Computed values

r²SCAN+rVV10 on r²SCAN geometries gives the recoil ejection of H2O from the surface of rearranged form of bare monoclinic HfO2(001), then modified (added HCl: 11.4 per nm²) (whole H2O group kicked along the outward surface normal, 1 O–Hf bond to the surface, group's O atom 2.31 Å below the topmost atom, 1.06 nm² cell, 0 K) (remark: not checked against measurements) an unrelaxed removal energy of neutral H2O (all atoms fixed) of 1.96 eV.